Formula	System	Functional	Remark	Interlayer distance between the facing atomic planes of layers 1 and 2 from the bottom [Å]	Interlayer distance between the facing atomic planes of layers 2 and 3 from the bottom [Å]	Interlayer distance between the facing atomic planes of layers 3 and 4 from the bottom [Å]	Interlayer distance between the facing atomic planes of layers 4 and 5 from the bottom [Å]
5-layer stack of BN in Ab Bc Ca Bc Ab stacking	stacking notation starts at the bottom, capitals mark anions	r²SCAN+rVV10	-	3.277	3.264	3.264	3.277
AbA CaC AcA CaC AbA polytype of 5-layer WSe2	stacking notation starts at the bottom, capitals mark anions	LDA	not checked against measurements	3.083	3.074	3.074	3.083